First-principles data

With r²SCAN, we obtain for boron incorporated on the oxygen sublattice in zirconia [P42/nmc] a Bader charge on B for defect charge state q = +5 of 2.42 e and a Bader charge on B for defect charge state q = -3 of -1.73 e. Calculations on the Cl–Ba pair (neutral atoms, isolated) (collision treated classically, repulsive wall only, lowest state found, as a function of relative translational energy) with scalar-relativistic CCSD(T) (remark: not checked against measurements) yield a transport cross-section σ_tr at E = 100 eV of 4.97 Å², a transport cross-section σ_tr at E = 300 eV of 2.93 Å², a transport cross-section σ_tr at E = 1000 eV of 1.42 Å² and a transport cross-section σ_tr at E = 3000 eV of 0.683 Å². With r²SCAN, we obtain for nitrogen at an interstitial site in 4H-silicon carbide (remark: this charge state isn't settled) a Bader charge on N for defect charge state q = +1 of -1.97 e. With r2SCAN+rVV10//rev-vdW-DF2, we obtain for the reaction Rh(chd)* + O* → Rh(cyclo[CH2CHCHCHCHCH])* + OH* on Rh(211) (chd: 1,3-cyclohexadiene) (remark: this method puts whole depositions too far uphill; the slab's lower magnetic state isn't used) an energy change of the surface reaction, each species adsorbed on its own of -0.69 eV. With RPBE, we obtain for Cu grain-boundary self-diffusion along the Σ9(114)[1-10] symmetric tilt boundary of fcc Cu (remark: the same calculation in r2SCAN missed its lab check) a total activation energy for diffusion along [1-10] of 0.99 eV, a total activation energy for diffusion along [22-1] of 1.27 eV and an activation energy in the easiest direction minus the bulk value of -0.70 eV. With r2SCAN+rVV10 + transition-state theory with a kT/h prefactor, we obtain for a Si DB (SiO2≡Si•) near the SiO2/strained Si0.75Ge0.25(110) interface (Si0.75Ge0.25 lattice-matched to Si) (1.4 Å into the amorphous SiO2 from interface 1, total charge 0, reaction: Si-H + HF → Si-F + H2) (remark: one path at one site in one model; the products have a lower arrangement; not checked against measurements) a log10 of the reverse-reaction rate per second with zero-point vibrational energy correction, 125 °C of -12.9 and a log10 of the reverse-reaction rate per second with zero-point vibrational energy correction, 400 °C of -2.1. With PBEsol + spin-orbit coupling + Boltzmann transport, we obtain for bcc W(100) after random deposition of 8.1 C atoms/nm² and subsequent annealing (mean value from 2 model surfaces, 161 Å² per periodic surface cell) (remark: the same calculation in r2SCAN missed its lab check; the bare face reconstructs in this cell) a non-specularity 1 − p of electron scattering (0 if specular) of 0.749 and a dρ/d(1/t) per surface in the thick-film limit of 15.14 μΩ cm nm. With r2SCAN+rVV10//rev-vdW-DF2, we obtain for Al(Me-amd)Cl* → Al(Me-amd)* + Cl* on the Al/Sc-terminated Al3Sc(111) surface (Me-amd: N,N'-dimethylacetamidinate) (remark: the same calculation in rev-vdW-DF2 missed its lab check) an energy barrier for the surface reaction from the adsorbed initial state of 0.32 eV. With r2SCAN+rVV10, we obtain for the reaction Ru(tmm)(CO)3 → Ru(tmm)(CO)2* + CO (Ru(tmm)(CO)3 = tricarbonyl(trimethylenemethane)ruthenium) at a full inhibitor layer of trimethoxy(propyl)silane (bound by Si(nPr)(OMe)3 + H* → SiC5H13O2* + CH4O; 1.8 per nm²), less one molecule per cell, on TiN(111) surface with a full O monolayer at bulk-continuation N sites, one in three O present as O-H (lateral cell area: 1.62 nm²) (remark: not checked against measurements; a spectator ligand has slipped on or left its metal; from a constrained structure, not a true saddle; other bonds change too; the top may be a constrained point on the way into the layer) a ΔE_TS (vs. separated reactants) of 1.35 eV, an activation barrier relative to the adsorbed state of 2.18 eV and a ΔE_TS = E_TS(with inhibitor) − E_TS(without inhibitor), best site on each surface of 0.26 eV. Calculations on atomic boron adsorbed as a layer on Pt(111) (simulation cell of 1.29 nm² in the surface plane) with rev-vdW-DF2 yield an E_f per adsorbate at 0.8 nm⁻² (average, referenced to BH3(g) and H2(g)) of -1.97 eV and an E_f per adsorbate at 2.3 nm⁻² (average, referenced to BH3(g) and H2(g)) of -1.96 eV. Calculations on Lu-doped wurtzite AlN with Lu on 16.7% of cation sites ((0001) growth plane, -2% biaxial strain, one quasi-random Al40Lu8N48 simulation cell, free of domain walls) with r²SCAN (remark: not checked against measurements) yield an elastic constant C11 of 359 GPa, an elastic constant C12 of 160 GPa, an elastic constant C13 of 125 GPa, an elastic constant C33 of 337 GPa and an elastic constant C44 of 92 GPa. With LAK on r2SCAN geometries, we obtain for an O atom (bonded to 2 Ga and 1 Zn at 1.86 to 1.95 Å) in low-density a-InGaZnO4 (ρ = 5.53 g/cm³) (quenched sample no. 6, free of defects) (remark: such values missed their lab check; a learned potential made the glass) an electric quadrupole coupling constant C_Q of the O-17 nucleus of 4.32 MHz. With harmonic transition-state theory on optB88-vdW//rev-vdW-DF2, we obtain for the formation of Al(N(CH3)2)2I* and TiI3* from Al(N(CH3)2)2* and TiI4* on the Al termination of γ-TiAl(110) (remark: the same calculation in rev-vdW-DF2 missed its lab check on barriers; the program warned about an electronic state; close to its periodic image, so may depend on the cell's size) a lg(k_rev/s⁻¹) at 300 °C, site-normalised, unit coverages of 1.0. With rev-vdW-DF2//r2SCAN+rVV10, we obtain for NEt3 adsorbed on α-cristobalite SiO2(101) with 2.4 OSiMe3 and 2.4 OH per nm² (molecular adsorption, coverage 0.61 nm⁻²) (remark: not checked against measurements; distant slab atoms move, so it may depend on the cell's size; one of several forms of this termination) an adsorbate binding energy E_b (more negative = stronger binding) of -0.49 eV. Calculations on the reaction Si-O + H2 → Si-H + H-O of one molecule with one Si-O bond in SiO2 glass with six Si atoms per OH group (represented by Si36O75H6) (single typical site: bond length 1.62 Å, Si under attack with 4 O neighbors, departing O with 2 Si neighbors and a bond angle of 131°) with transition-state theory on r2SCAN+rVV10 (remark: not checked against measurements; the glass is a bond-switching model; no tunnelling or back reaction) yield a log10(A/s⁻¹) at 900 °C (ZPE term included in A) of 12.2. Calculations on yttrium at a substitutional site in diamond-cubic germanium (q = +1, Y relaxed off-site, no electron–phonon scattering, defect density 1e20 cm⁻³) with r2SCAN + T-matrix and Boltzmann transport (remark: this method missed its lab check on dopants that give free carriers; rough, as an atom is too loosely held to be harmonic; sensitive to a small gap between the defect's levels) yield a LTC at 300 K with the defect modelled solely by its mass difference ΔM of 59.2 W m-1 K-1 and a LTC at 300 K with the defect modelled solely by changes in interatomic force constants of 22.2 W m-1 K-1. With r2SCAN+rVV10, we obtain for bare Ru(10-10) a workfunction of 4.83 eV. With r²SCAN, we obtain for tetragonal (P42/nmc) ZrO2 doped with 6.25 at.% Ti (cation basis) (Zr30Ti2O64 SQS supercell, one configuration, matched to the polar phase's (111) plane at -2% biaxial strain, own lowest-energy orientation) (remark: not checked against measurements) a computed E_g (counting any defect levels) of 3.85 eV. With HSE06 on r2SCAN+rVV10 geometries, we obtain for polar Pca2₁ HfO2 containing Ba on 3.12% of cation sites together with compensating O-site vacancies on 1.56% of O sites (Hf31BaO63 SQS (one configuration), (001) film strained biaxially by +1%, collective polarization reversal, anions crossing the cation planes, Pbcm-mediated) a computed E_g (at the transition state) of 4.95 eV. Calculations on an In atom (bonded to 6 O; 3.93 Å from the defect) at an O vacancy (charge 0; the missing O was bonded to 2 In and 2 Zn; nearest metals Zn at 1.6 Å, In at 1.9 Å, In at 2.2 Å, Zn at 2.4 Å and In at 3.5 Å) in amorphous In-Ga-Zn-O (In:Ga:Zn = 2:1:1) with r²SCAN (remark: such values missed their lab check, which had only other elements; a learned potential made the glass) yield a quadrupole coupling constant C_Q of ¹¹⁵In of 170 MHz and a quadrupolar asymmetry of 0.79. Calculations on the complex of substitutional Cu_Al with off-centre S_Al in aluminum [Fm-3m] (108-site supercell, pair separation 2.34 Å, lattice-site separation 2.82 Å, no common host neighbors, S coordinated by 4 Al) with RPBE on rescaled r2SCAN geometries (remark: the same calculation in r2SCAN missed its lab check on indium's pairs in Cu and Ag; takes r2SCAN's k-mesh correction, which is too large for this functional; may include binding to the vacancy beside S; may not be converged with the k-mesh) yield a pair binding energy (positive when binding is favorable) of 0.096 eV. Calculations on Li2CuSn [F-43m] (relaxed using the r2SCAN functional) with HSE06 + Boltzmann transport with a constant mean free path (remark: not checked against measurements) yield a transverse ordinary magnetoresistance Δρ/ρ_0 (three-axis mean, B × mean free path = 100 T·nm) of 0.56 %, a transverse ordinary magnetoresistance Δρ/ρ_0 (three-axis mean, B × mean free path = 1000 T·nm) of 20 %, a longitudinal Lorentz-force magnetoresistance Δρ/ρ_0 (three-axis mean, B × mean free path = 100 T nm) of 0.46 % and a longitudinal Lorentz-force magnetoresistance Δρ/ρ_0 (three-axis mean, B × mean free path = 1000 T nm) of 16 %. Calculations on zinc blende Al0.75Sc0.25N with B on 8.33% of the cation sites (stress-free, one quasi-random Al32Sc12B4N48 cell) with PBEsol (remark: not checked against measurements) yield an energy relative to the wurtzite-type (B4) structure of 86.2 meV per formula unit. Calculations on C_S point defect in suspended monolayer 1T-HfS2 with HSE06 (remark: such values missed their lab check) yield a (2+/1+) thermodynamic transition level above the valence band edge of 0.38 eV, a (2+/1+) thermodynamic transition level below the conduction band edge of 1.80 eV and a (+2/+1) charge transition level relative to the vacuum level of -6.68 eV. With r2SCAN+rVV10, we obtain for the reaction W(CO)6 → WC6O6* (in which the surface's Si-N bond parts) on amorphous Si3N4 with surface densities of 4.3 NH2 and 4.3 NH per nm² (lateral cell area: 1.16 nm²) (remark: this method missed its lab check on barriers; its edge-sharing tetrahedra may be unusually reactive; one patch of a glass that a learned potential made; the slab has a lower form) an activation barrier relative to the adsorbed state of 1.21 eV and a ΔE_TS (vs. separated reactants) of 0.63 eV. With r2SCAN on HSE06 geometries, we obtain for the vacancy adjacent to fluorine at an interstitial site in diamond cubic silicon (charge -1, spin 1, about C3v symmetry, nucleus: F with 1 Si at 1.63 Å, part of the defect, 2.82 Å from the atom with the most spin) a spin-up minus spin-down electron count in the atom's Voronoi cell of 0.063 electrons. Calculations on Si3H8* → SiH3SiH2SiH2* + H* on the Si-terminated C54-TiSi2(111) surface with harmonic transition-state theory on rev-vdW-DF2 (remark: this method missed its lab check on barriers; it probably has a faster way to split) yield a log10 of the forward rate constant in s⁻¹ at 200 °C of 11.2, a log10 of the forward rate constant in s⁻¹ at 300 °C of 11.5, a log10 of the forward rate constant in s⁻¹ at 400 °C of 11.7, a lg(k_rev/s⁻¹) at 300 °C, site-normalised, unit coverages of 8.3 and a log10 of the reaction probability per gas-surface collision at 300 °C of -0.2. Calculations on an ordered monolayer of the silanetriol C11H26O3Si (O-H* + R-Si(OH)3 → O-Si(OH)2R* + H2O, R = undecyl) on hydroxylated (0001) surface of α-Al2O3 with a bridging OH coverage of 15.3 per nm² (5.11 molecules/nm², 1 per cell) with rev-vdW-DF2 (remark: this kind of calculation missed its lab check; the silanes aren't cross-linked) yield a d_SAM (top uncoated-surface atom to top adsorbate atom, excl. H) of 15.9 Å. Calculations on an ordered monolayer of the carboxylic acid C7H6O2 (R-COOH → RCOO* + H*, R = phenyl, H* on a surface anion) on clean monoclinic HfO2(001) (2.53 molecules/nm², 2 per cell) with BEEF-vdW on rev-vdW-DF2 geometries (remark: not checked against measurements; includes a rearrangement of the surface) yield a monolayer formation energy per molecule from the uncoated substrate and the vapor (negative values favorable) of -2.31 eV. Calculations on the 18 In atoms in amorphous In-Ga-Zn-O (In:Ga:Zn = 1:1:2) (quenched sample no. 4, free of defects) with HSE06 on r2SCAN geometries (remark: such values missed their lab check, which had only other elements; a learned potential made the glass) yield an avg. ¹¹⁵In QCC magnitude (C_Q, all sites) of 212 MHz, a mean abs(C_Q) of ¹¹⁵In (7 sites, In–O CN = 5) of 254 MHz and a mean abs(C_Q) of ¹¹⁵In (9 sites, In–O CN = 6) of 183 MHz. With r²SCAN, we obtain for an excess Co atom in non-crystalline SiO2 (net charge -1, mean of per-cell minimum-energy sites) (remark: a learned potential made the glass) a Bader charge on the Co atom of 0.35 e and a net magnetic moment (spin) of 2 μB. With r2SCAN + defect scattering theory, we obtain for a zirconium interstitial in zirconium trialuminide [I4/mmm] (Al3Zr-type structure) (remark: not checked against measurements; another form may be the real one) an isotropic average of the dilute-limit defect resistivity per at.% of 17.8 μΩ cm per at.%, a Δρ_0,a/c in the dilute limit of 11.6 μΩ cm per at.% and a c-axis residual resistivity per atomic percent in the dilute limit of 30.1 μΩ cm per at.%.